First-principles data

Crystal & Symmetry & Functional & Result \\
\hline
MgZrRh$_{2}$ & P4/mmm, no. 123 & r²SCAN & EFG asymmetry (Rh) 0.02 \\
GaCr$_{2}$Te$_{4}$ & Fd-3m, no. 227 & r²SCAN+rVV10 & EFG asymmetry (Te) 0.00 \\
AgCu3Ni4O12 & Im-3 & r²SCAN+U & EFG asymmetry (Ni) 0.00; absolute value of the nuclear quadrupole coupling constant of nickel 5.92 MHz; highest nuclear quadrupole resonance frequency of nickel 2.96 MHz; V$_{zz}$ at the O nucleus -11.7 ×10²¹ V/m²; EFG asymmetry (O) 0.16; absolute value of the nuclear quadrupole coupling constant of oxygen 7.25 MHz \\
MnCr$_{2}$Te$_{4}$ & Fd-3m, no. 227 & r²SCAN+rVV10 & EFG asymmetry (Te) 0.00 \\
Ti$_{2}$NbN & R-3m, no. 166 & r²SCAN & EFG asymmetry (N) 0.00; absolute value of the nuclear quadrupole coupling constant of nitrogen 0.077 MHz; highest nuclear quadrupole resonance frequency of nitrogen 0.057 MHz \\
cobalt aluminate & Fd-3m, no. 227 & r²SCAN+U & EFG asymmetry (O) 0.00; absolute value of the nuclear quadrupole coupling constant of oxygen 0.525 MHz; highest nuclear quadrupole resonance frequency of oxygen 0.157 MHz \\
LiYbAlF$_{6}$ & P-31c, no. 163 & r²SCAN & EFG asymmetry (F) 0.42 \\
Na3Li3CdI8 & R-3m & r²SCAN+rVV10 & EFG asymmetry (Cd) 0.00 \\
LaZrNi$_{2}$As$_{2}$ & P-3m1, no. 164 & r²SCAN & EFG asymmetry (Ni) 0.00; absolute value of the nuclear quadrupole coupling constant of nickel 10.2 MHz; highest nuclear quadrupole resonance frequency of nickel 5.08 MHz; V$_{zz}$ at the As nucleus -0.18 ×10²¹ V/m²; EFG asymmetry (As) 0.00; absolute value of the nuclear quadrupole coupling constant of arsenic 1.35 MHz \\
MgTiCuIn & P4mm & r²SCAN & EFG asymmetry (Cu) 0.00; absolute value of the nuclear quadrupole coupling constant of copper 9.67 MHz; highest nuclear quadrupole resonance frequency of copper 4.83 MHz; V$_{zz}$ at the In nucleus -5.81 ×10²¹ V/m²; EFG asymmetry (In) 0.00; absolute value of the nuclear quadrupole coupling constant of indium 109 MHz \\
Cu3SbSe4 & P-43m & r²SCAN & EFG asymmetry (Se) 0.00 \\
AgHf2S4 & Fd-3m & r²SCAN & EFG asymmetry (S) 0.00; absolute value of the nuclear quadrupole coupling constant of sulfur 2.85 MHz; highest nuclear quadrupole resonance frequency of sulfur 1.42 MHz \\